Computed values

Crystal  Space group  Case  Functional  Remark  Result  observed
NaGd2Al3Si2O12  I41/acd  -  r2SCAN+U, at the ground state's structure  -  estimated depth of the Ce³⁺ 5d level below the conduction band edge 0.68 eV  -
Ba16CaPt7O24  Amm2  -  DFT-HSE06  -  formation energy from the elements -2.1 eV atom⁻¹  -
Al1 Si3 Ti2  Amm2, #38  -  DFT-r2SCAN  -  calculated bandgap 0.0 eV  -
As23 Co7 Mn1 S1  P1, #1  -  DFT-r2SCAN  the magnetic order is undecided  net spin moment 0.0 μB/atom  -
C6 K2 Ni2 O15  R-3c, #167  -  r2SCAN+U  -  calculated direct band gap 4.07 eV  -
Au1 Ca3(0 1 0) surface  Pnma, #62  -  DFT-r2SCAN  -  E_vac − E_F 2.7 eV  -
Lu2Sc3O7  C2/m  (001) surface  DFT-PBEsol  -  surface energy γ 1.4 J/m^2  -
B1 cadmium selenide  -  -  DFT-HSE06  -  calculated bandgap 0.3 eV  CdSe (phase not stated): band gap 1.83 eV (single crystal, 80 K, direct)